LuPt2Al3 in P6/mmm; DFT (PBEsol); elastic constant C33 324.2 GPa; elastic constant C44 77.55 GPa; Drude plasma energy (mean over directions) 5.144 eV; Drude plasma energy (in the basal plane) 4.787 eV; Drude plasma energy (along c) 5.793 eV; resistivity times mean free path, ρλ (mean over directions) 13.57 10⁻¹⁶ Ω m²
Ta2CuAs4 in P-4m2; DFT (PBEsol); elastic constant C33 157.0 GPa; elastic constant C44 34.52 GPa; Poisson's ratio (Hill average) 0.366; longitudinal speed of sound in a polycrystal 4.261 km/s; transverse speed of sound in a polycrystal 1.957 km/s; elastic Debye temperature 255.4 K
HfZr2Zn3 in P4/mmm; DFT (PBEsol); elastic constant C33 157.1 GPa; elastic constant C44 81.97 GPa; Drude plasma energy (along c) 1.659 eV; resistivity times mean free path, ρλ (mean over directions) 59.53 10⁻¹⁶ Ω m²; resistivity times mean free path, ρλ (in the basal plane) 55.80 10⁻¹⁶ Ω m²; resistivity times mean free path, ρλ (along c) 68.75 10⁻¹⁶ Ω m²
ZnNiP in P4/nmm; DFT (PBEsol); elastic constant C33 286.0 GPa; elastic constant C44 62.19 GPa; Drude plasma energy (mean over directions) 4.984 eV; Drude plasma energy (in the basal plane) 5.318 eV; Drude plasma energy (along c) 4.239 eV; resistivity times mean free path, ρλ (mean over directions) 11.09 10⁻¹⁶ Ω m²